compound	symmetry	system	method	remark	result
orthorhombic ordered NiGe0.25Si0.75	Amm2, orthorhombic	aluminum-for-silicon substitution (6-fold site), dopant: Al, 16.7%	GGA-PBEsol	-	mean density of states in a window of roughly ±0.4 eV centred on E_F 0.233 states/eV per atom
FeB-type TiSi(001) surface	-	4.9 Å thick film	DFT-LDA	-	work function Φ 4.56 eV
tetragonal ordered InP0.4As0.4Sb0.2(100) surface	I-4m2, tetragonal	4.3 Å thick film	GGA-PBEsol	-	valence band maximum below the vacuum level 4.82 eV
monoclinic YNbO4(001) surface	P2/c, monoclinic	10.6 Å thick film	r²SCAN	doubtful: it includes the strain energy of another functional's geometry	surface energy 1.09 J m⁻²